rock-salt BaS in Fm-3m / the Wannier-Mott model (on r²SCAN's masses and permittivity) / a_exc (Wannier-Mott): 8.3 Å / Wannier-Mott exciton binding energy: 0.196 eV
NaSnN in No. 186 / the Wannier-Mott model (on r²SCAN's masses and permittivity) / a_exc (Wannier-Mott): 23.4 Å / Wannier-Mott exciton binding energy: 0.043 eV
stannite-type Cu2CdSiTe4 / the Wannier-Mott model (on r²SCAN's masses and permittivity) / a_exc (Wannier-Mott): 84.1 Å / Wannier-Mott exciton binding energy: 0.008 eV
Janus SnSeS / the Wannier-Mott model (on r²SCAN's masses and permittivity) / a_exc (Wannier-Mott): 10.8 Å / Wannier-Mott exciton binding energy: 0.086 eV
magnesium tin nitride (MgSnN2) in No. 26 / the Wannier-Mott model (on r²SCAN's masses and permittivity) / a_exc (Wannier-Mott): 23.8 Å / Wannier-Mott exciton binding energy: 0.055 eV